r2SCAN gives tetragonal AlPd₈ (No. 139) (pressurized to 3 GPa) a lattice constant a of 8.236 Å, a lattice constant c of 3.856 Å, a density of 11.15 g/cm³, a mean distance to the nearest neighbour of 2.704 Å, a shortest distance from Pd to its first shell of neighbours of 2.692 Å and a longest distance from Pd to its first shell of neighbours of 2.804 Å. r2SCAN gives tetragonal SnFe₂Cu₆S₈ (No. 115) (remark: not the ground state) a density of states within about 0.4 eV of the Fermi level of 0.423 states/eV per atom, a spin polarisation near the Fermi level of 23.13 % and a largest spin moment on one atom of 3.276 μB. PET-MAD-S 1.6 (machine-learned potential) predicts that Sc4AgCu2Zn (R-3m) has a formation energy of -0.31 eV/atom. optB88-vdW predicts that tetragonal ZnRu (No. 123) (in the FeZn lattice) has a density of states within about 0.2 eV of the Fermi level of 1.219 states/eV per atom and a mean Fermi velocity of 4.354 10⁵ m/s. PBEsol+DMFT predicts that monoclinic Mo₃Ti₄ (No. 8) has a calculated band gap of 0.00 eV. PBEsol gives tetragonal Cd₂BeS₂Se (No. 107) a density of 5.599 g/cm³, a mean distance to the nearest neighbour of 2.413 Å, a lattice constant a of 3.803 Å, a lattice constant c of 15.46 Å and a mean distance from the Be site to its 6 nearest neighbours of 2.571 Å. LDA gives tetragonal Cu₂PdFe (No. 119) (remark: without LO-TO splitting) a highest zone-center phonon frequency of 265 cm-1. PBEsol gives tetragonal Pt₇MnSi₂ (No. 139) (-3% uniaxial strain parallel to [001]) a net magnetic moment of 0.42 μB/atom. r2SCAN gives monoclinic CuAg₂FeO₄ (No. 10) a calculated band gap of 0.00 eV. PBEsol predicts that WZnAl2 (I4/mmm) has a volume of 14.5 Å³/atom. PET-OMat-S (machine-learned potential) predicts that tetragonal Sn₃Nb₄ (No. 139) has a bulk modulus of 132 GPa. rSCAN gives trigonal ScCuRbF₆ (No. 149) a net magnetic moment of 0.11 μB/atom.